Simulation summary

With r²SCAN, we obtain for Ru at the Σ11 (332)[1-10] symmetric tilt grain boundary in fcc Cu (substituting for Cu 1.4 Å from the boundary plane, one solute atom per 1.20 nm²) (remark: this method missed its lab check) a segregation energy from a substitutional site in bulk Cu (negative if bound) of 0.04 eV.
With r²SCAN, we obtain for Cl segregant at the coincidence interface between Cu(111) and β-Si3N4(0001) (one solute per 0.50 nm² of interface, lattice-matched at 9:1 surface cells with a 0° twist, mismatch strain of -0.3% and -0.3% taken up by Si3N4) (remark: not checked against measurements; an idealized interface, with no sites tried inside the Si3N4) a segregation energy from a substitutional site in bulk Cu (negative if bound) (most stable site) of -1.59 eV.
Calculations on tin at the coincidence-site-lattice interface between copper (111) and tantalum-terminated rock-salt TaN(111) (one solute per 0.72 nm² of interface, lattice-matched at 13:9 surface cells with a 13.9° twist, mismatch strain of -2.3% and -2.3% taken up by TaN) with r²SCAN (remark: not checked against measurements; an idealized interface, with no sites tried inside the TaN; the partner has distorted) yield a segregation energy from a substitutional site in bulk Cu (negative if bound) (most stable site) of -0.32 eV.
Calculations on Co at the Cu(111)/Ta2N(0001) coincidence interface (trigonal Ta2N, Ta-terminated) (solute on the most compressed Cu site, one per 0.72 nm², 13:9 cell match, 13.9° rotation, Ta2N strain -1.2% and -1.2%) with r²SCAN (remark: not checked against measurements; an idealized interface, with no sites tried inside the Ta2N) yield a segregation energy from a substitutional site in bulk Cu (negative if bound) of -0.02 eV.
Calculations on Au at the coincidence interface of Cu(111) with bcc Ta(110) (one solute atom per 0.78 nm², matched at 14:10 surface cells, rotated by 10.2°, Ta strained by 3.1% and -2.7%) with GGA-PBEsol (remark: not checked against measurements; an idealized interface, with no sites tried inside the Ta) yield a segregation energy from a substitutional site in bulk Cu (negative if bound) (most stable site) of -0.40 eV.
With r²SCAN, we obtain for Sn at the coincidence interface of Cu(111) with N-terminated TiN(111) (substituting on the most open Cu site, one solute atom per 0.66 nm², matched at 4:3 surface cells, rotated by 30°, TiN strained by -2.4% and -2.4%) (remark: not checked against measurements; an idealized interface, with no sites tried inside the TiN) a segregation energy from a substitutional site in bulk Cu (negative if bound) of 0.07 eV.